First-principles data

Formula; Symmetry; Theory; Shear modulus [GPa]; Young's modulus E [GPa]; Poisson's ratio; Density ρ [g/cc]; Bulk modulus (K) [GPa]; Elastic anisotropy index Aᵁ
Sr2Zn(OH)6; P21/c; r2SCAN; 32.8; 83.4; 0.27; 3.98; 60.6; 0.24